BeZn5S4Te2 in P3m1 | PET-MAD-S 1.6 (machine-learned potential) (remark: without LO-TO splitting) | top zone-centre optical mode 480 cm⁻¹